Calculated properties

When Al1 Ca2 Li1 Mg12 Ni4 O20 (Cm, no. 8) is calculated with r²SCAN+U+rVV10, the minimum energy separation to the next conduction band for states near the CBM is 0.09 eV, the smallest principal value of the conduction-band effective mass tensor is 1.88 m_0, the energy separation between the CBM and the opposite-spin conduction band edge is 0.00 eV, the energy separation to the next conduction band at the CBM is 0.11 eV, the minimum energy spacing between the highest and second-highest valence bands near the band edge is 0.15 eV and the hole effective mass in the lightest direction is 1.12 m_0. When ZnBe4Se4S (P21) is calculated with r²SCAN+rVV10, the minimum energy separation to the next conduction band for states near the CBM is 0.07 eV, the smallest principal value of the conduction-band effective mass tensor is 0.34 m_0, the heaviest principal electron mass is 1.19 m_0, the energy separation between the CBM and the opposite-spin conduction band edge is 0.00 eV, the energy separation to the next conduction band at the CBM is 0.40 eV and the minimum energy spacing between the highest and second-highest valence bands near the band edge is 0.01 eV. We ran r²SCAN+rVV10 on LGSe (P41212, no. 92) and found that its minimum energy separation to the next conduction band for states near the CBM is 0.00 eV, its smallest principal value of the conduction-band effective mass tensor is 0.33 m_0, its heaviest principal electron mass is 0.41 m_0, its energy separation between the CBM and the opposite-spin conduction band edge is 0.00 eV, its energy separation to the next conduction band at the CBM is 0.82 eV and its minimum energy spacing between the highest and second-highest valence bands near the band edge is 0.00 eV.